DFT results

Within r2SCAN+D3(BJ), elemental sulfur [P3₂21, No. 154] (+1.5% biaxial strain in the (0001) plane, other dimensions held) is found to have a wavenumber of the lowest-lying optical phonon at the Brillouin zone centre (negative if imaginary) of 20.01 cm-1.
LiZnC₁₂ [P6/mmm, No. 191] was studied in PBEsol, where its wavenumber of the lowest-lying optical phonon at the Brillouin zone centre (negative if imaginary) equals 39.35 cm-1.